Calculations on TaNbO3Cl4 (P1) with r2SCAN+D4 yield a wavenumber of the softest optical phonon of 44 1/cm, a frequency of the highest optical mode at the Γ point (LO–TO splitting included) of 939 1/cm, a summed width of the hyperbolic frequency windows of 673 1/cm and a lowest IR-active phonon frequency of 44 1/cm.
Calculations on Ra2SrCl6 (P-6, hexagonal) with r2SCAN+rVV10 yield a wavenumber of the softest optical phonon of -29 1/cm and a highest phonon frequency of 232 1/cm.
Calculations on Tl2PbSiTe4 (I-42m) with r2SCAN+rVV10 yield a wavenumber of the softest optical phonon of 11 1/cm and a frequency of the highest optical mode at the Γ point (LO–TO splitting included) of 337 1/cm.
With r2SCAN+rVV10, we obtain for TlTaOI4 (C2) a wavenumber of the softest optical phonon of 28 1/cm and a frequency of the highest optical mode at the Γ point (LO–TO splitting included) of 614 1/cm.
Calculations on AgNbCl6 (R-3, rhombohedral) with r2SCAN+rVV10 yield a wavenumber of the softest optical phonon of 53 1/cm and a frequency of the highest optical mode at the Γ point (LO–TO splitting included) of 382 1/cm.
Calculations on Ra2CaCl6 (Immm, orthorhombic) with r2SCAN+rVV10 yield a wavenumber of the softest optical phonon of 49 1/cm and a highest phonon frequency of 234 1/cm.
With r2SCAN+D4, we obtain for CdSO4 (Cmcm, orthorhombic) a wavenumber of the softest optical phonon of 31 1/cm, a frequency of the highest optical mode at the Γ point (LO–TO splitting included) of 1253 1/cm, a summed width of the hyperbolic frequency windows of 459 1/cm and a lowest IR-active phonon frequency of 31 1/cm.
With r2SCAN+rVV10, we obtain for InBO2 (P21, monoclinic) a wavenumber of the softest optical phonon of 63 1/cm, a frequency of the highest optical mode at the Γ point (LO–TO splitting included) of 1460 1/cm and a summed width of the hyperbolic frequency windows of 407 1/cm.
With r2SCAN+rVV10, we obtain for TaO2I (Cmcm) a wavenumber of the softest optical phonon of -27 1/cm and a frequency of the highest optical mode at the Γ point (LO–TO splitting included) of 789 1/cm.
With r2SCAN+rVV10, we obtain for β-Na3SbS4 a wavenumber of the softest optical phonon of 63 1/cm, a frequency of the highest optical mode at the Γ point (LO–TO splitting included) of 400 1/cm and an in-phase vibration frequency of Na and its periodic replicas of 136 1/cm.
Calculations on KNaZn2P2 (Pmma, orthorhombic) with r2SCAN+rVV10 yield a wavenumber of the softest optical phonon of 63 1/cm, a frequency of the highest optical mode at the Γ point (LO–TO splitting included) of 389 1/cm and an in-phase vibration frequency of Na and its periodic replicas of 121 1/cm.
With r2SCAN+rVV10, we obtain for B2S2O9 (C2, monoclinic) a wavenumber of the softest optical phonon of 101 1/cm, a frequency of the highest optical mode at the Γ point (LO–TO splitting included) of 1456 1/cm, a summed width of the hyperbolic frequency windows of 638 1/cm and a lowest IR-active phonon frequency of 556 1/cm.
Calculations on KVTeO6 (Pnma, orthorhombic) with r2SCAN+rVV10 yield a wavenumber of the softest optical phonon of 20 1/cm, a frequency of the highest optical mode at the Γ point (LO–TO splitting included) of 1016 1/cm and an in-phase vibration frequency of K and its periodic replicas of 81 1/cm.
With r2SCAN+rVV10, we obtain for celestine (SrSO4) (Pnma, orthorhombic) a wavenumber of the softest optical phonon of 27 1/cm, a frequency of the highest optical mode at the Γ point (LO–TO splitting included) of 1264 1/cm, a summed width of the hyperbolic frequency windows of 428 1/cm and a lowest IR-active phonon frequency of 49 1/cm.
With r2SCAN+rVV10, we obtain for BaAu2GeS4 (I222) a wavenumber of the softest optical phonon of 38 1/cm and a frequency of the highest optical mode at the Γ point (LO–TO splitting included) of 388 1/cm.
Calculations on Cs3Sc2Cl9 (R-3c, rhombohedral) with r2SCAN+rVV10 yield a wavenumber of the softest optical phonon of 44 1/cm and a frequency of the highest optical mode at the Γ point (LO–TO splitting included) of 384 1/cm.